{"formula": "tetragonal RaHI", "sg": "P4/nmm, tetragonal", "xc": "r²SCAN+rVV10 shifted to the HSE06 gap", "RI (long-wavelength limit)": 2.02, "high-frequency dielectric constant ε_∞": 4.09, "index of refraction at 589 nm": 2.08, "birefringence Δn at long wavelengths": 0.004, "birefringence (λ = 589 nm)": 0.002, "ν_d": 24}
{"formula": "hexagonal GaCuMg", "sg": "P-62m, hexagonal", "xc": "DFT-r2SCAN", "remark": "metallic, and in good metals electrons carry most of the heat", "κ_el at 300 K from the Wiedemann–Franz relation [W m-1 K-1]": 61, "Pugh's ductility index (B/G)": 1.90, "v_l [km/s]": 4.97, "transverse acoustic velocity [km/s]": 2.76, "mean sound speed [km/s]": 3.08, "T_Debye [K]": 368, "minimal lattice thermal conductivity (k_min) [W m-1 K-1]": 0.94}
{"formula": "CaAcPS", "sg": "R3m", "xc": "r²SCAN+rVV10 shifted to the HSE06 gap", "theoretical excess of the optical onset over the energy gap [eV]": 0.31, "direct-transition absorption onset at α = 10 × 10⁴ cm⁻¹ [eV]": 2.15, "absorption coefficient at 589 nm from direct transitions [per μm]": 7.5, "photovoltaic efficiency limit of a 0.5 μm film from direct optical transitions [%]": 20.1}
{"formula": "monoclinic ordered Cs0.5K0.25Na0.25H", "sg": "P2/m, monoclinic", "xc": "r²SCAN shifted to the HSE06 gap", "index of refraction at 589 nm along a principal axis tilted 7° from a": 1.75, "refractive index along the b axis at 589 nm": 1.75, "refractive index n for 589 nm light polarised almost normal to the a–b plane": 1.76}